1. α-cristobalite SiO2(101) slab with single (Q3) silanols at a coverage of 4.9 nm⁻², N atom (in C4H12N2Si; bonded to 2 C and Si; N-C 1.38 to 1.46 Å, N-Si 1.74 Å) of the adsorbed product of the step O-SiH(NMe2)2* + H → O-SiH(NMe2)(NMeCH2)* + H2 (earlier: SiH(NMe2)3 binds at O-H and loses NMe2 as HNMe2), adsorption density 0.61 nm⁻²: PBEsol ΔSCF on r²SCAN+rVV10 geometries (remark: its lab check passed, but had no case like this; the product may have lower forms) EB(N 1s) (adsorbate-free surface E_vac = 0, calibrated to one experimental line) 404.99 eV
2. reduced-density amorphous InGaZnO4 (ρ = 5.53 g cm⁻³), O atom (neighbours Ga at 1.85 Å (which has 4 O), In at 2.08 Å (5 O), In at 2.09 Å (5 O)), pristine, quenched model 3: LAK ΔSCF on r²SCAN geometries (remark: not checked against measurements; a learned potential made the glass) oxygen 1s core-level binding energy minus its mean value in the film without defects 0.04 eV
3. bare W(110), tetrakis(dimethylamido)hafnium adsorbed on a full inhibitor layer of thiophene (bound by thiophene → C4H4S*; 2.7 per nm²), 1.48 nm² cell, gas at 10 Pa: transition-state theory on optB88-vdW//r²SCAN+rVV10 (remark: not checked against measurements; with estimated vibrations) base-10 logarithm of the equilibrium fractional coverage of the intact adsorbate at 250 °C, without reactions -5.2
4. unsupported 8-cation-layer ZrO2 (110) slab cleaved from the monoclinic P21/c phase, 2 H2O(ads) per side per cell, cell area 39 Å²: r²SCAN+rVV10 (remark: this method missed its lab check) surface energy σ (mean of both faces, relative to the crystal and free H2O at 0 K) 0.29 J/m², adsorption energy per H2O relative to the bare film (negative if favorable) -1.714 eV
5. gaseous Ga(CF3)Cl2: PBE0-D3(BJ) dipole moment μ 0.27 D, orbital energy of the HOMO -9.31 eV, calculated frontier orbital energy gap 7.27 eV, E_ZPVE 42.8 kJ mol⁻¹, standard absolute molar entropy, 298 K 406 J/(mol K), calculated harmonic wavenumber of the strongest IR absorption band 1174 cm^-1
6. CH3CH + O → CH3C + OH reaction with all species adsorbed on Ir(211): r²SCAN+rVV10//rev-vdW-DF2 (remark: not checked against measurements) reaction energy with each species adsorbed separately -0.36 eV
7. Ni2TaAl [Fm-3m], (110) top surface, current in that plane and perpendicular to [1-10], single crystal with fully diffuse surfaces: RPBE + a Boltzmann size-effect model (remark: not checked against measurements; its bulk resistivity comes from a calculation that missed its lab check; the lattice has imaginary phonons at 295 K in one or more functionals) film resistivity ρ at t = 5 nm, T = 295 K 70.5 micro-ohm cm, film resistivity ρ at t = 10 nm, T = 295 K 66.1 micro-ohm cm, film resistivity ρ at t = 20 nm, T = 295 K 64.0 micro-ohm cm
8. a 5-atom Sn cluster on bare tetragonal W2N(001), of the β-Mo2N type, unreacted with the surface: r²SCAN+rVV10 (remark: this method missed its lab check; the slab's magnetism may be an artefact; the surface is metastable, as it has a lower form; the flat form isn't level) energy of the heaped or upright form less the flat-lying form 1.17 eV